Formula  Space group  Case  Theory  Remark  Result
Al2TaNbO8  Imm2  on the lattice of Cr2TaNbO8  PBEsol  -  mean distance to the nearest neighbour 1.916 Å; mean distance from the Al site to its 6 nearest neighbours 1.959 Å
calcite-type GaBO3  -  (0001) biaxial strain, ε_∥ = +3%, ε_⊥ = 0  PBE  -  mean distance to the nearest neighbour 1.536 Å; shortest distance from B to its first shell of neighbours 1.401 Å; longest distance from B to its first shell of neighbours 1.401 Å
YAgZnP2  #156  at the lattice parameters of LaAgZnP2  PBEsol  -  mean distance to the nearest neighbour 2.603 Å; mean distance from the Y site to its 12 nearest neighbours 3.185 Å
WGeSi  #107  [100]–[001] shear strain: +3.38%  PBEsol  -  mean distance to the nearest neighbour 2.611 Å; shortest distance from W to its first shell of neighbours 2.603 Å; longest distance from W to its first shell of neighbours 2.728 Å
BaSrZr2O6  #25  -1.2% axial strain in the [001] direction  LDA  doubtful: the cell's symmetry or starting geometry may have kept it from a lower structure  mean distance to the nearest neighbour 2.222 Å; shortest distance from Zr to its first shell of neighbours 2.043 Å; longest distance from Zr to its first shell of neighbours 2.090 Å; mean transverse strain 0.266 %
ZrSSe  P3m1  on the lattice of SnSSe  PBE+D3(BJ)  -  mean distance to the nearest neighbour 2.610 Å; mean distance from the Zr site to its 6 nearest neighbours 2.634 Å
Ag4AlVO6  #22  at the lattice parameters of Na4AlVO6  PBE  -  mean distance to the nearest neighbour 2.015 Å; mean distance from the Ag site to its 6 nearest neighbours 2.391 Å
Ti2Sn  #194  (0001) biaxial strain, ε_∥ = +1%, ε_⊥ = 0  PBEsol  -  mean distance to the nearest neighbour 2.751 Å; shortest distance from Ti to its first shell of neighbours 2.736 Å; longest distance from Ti to its first shell of neighbours 3.069 Å